| Crystal | System | Functional | Remark | Nuclear quadrupole coupling constant of ¹¹B [MHz] | Local spin population from Voronoi analysis [electrons] |
|---|---|---|---|---|---|
| c-boron nitride | C-H pair ($\mathrm{C_{B}}$–$\mathrm{H_{i}}$), charge -1, spin 1/2, about Cs symmetry, nucleus: B with 4 N at 1.48 to 1.58 Å, 2.8 Å from the atom with the most spin, mean of 2 alike | r²SCAN on HSE06 geometries | this charge is never the stable one | -0.91 | 0.008 |